Computed values

Crystal, Symmetry, Case, Functional, Remark, Minimum xenon ion kinetic energy to reach the recoil threshold for any stable defect [eV], Minimum incident electron energy to transfer the threshold displacement energy (any surviving defect) [keV]
AlN, P63mc, "Al primary knock-on atom (PKA), wurtzite structure, bonded to 4 N, 192-atom cell at 0 K, kicked along [0.78 0.11 -0.89 -1], 52° from pointing at a bonded neighbour, on a line that passes 1.0 Å from the Al atom 4.2 Å ahead", r²SCAN molecular dynamics, not checked against measurements; from the kinematics of one head-on collision with a free atom, 72.5, 370
Si, Fd-3m, "Si primary knock-on atom (PKA), PKA coordinated by 4 Si, 144-atom supercell, 0 K, recoil direction [0.29 0 -1], 44° from the direction to a bonded neighbor, impact parameter 1.4 Å with the Si atom 4.3 Å ahead", r²SCAN molecular dynamics, "not checked against measurements; may depend on the cell's size, as an interstitial ended nearer an image of its vacancy; may be too low, as the damage wasn't relaxed; from the kinematics of one head-on collision with a free atom", 40.8, 245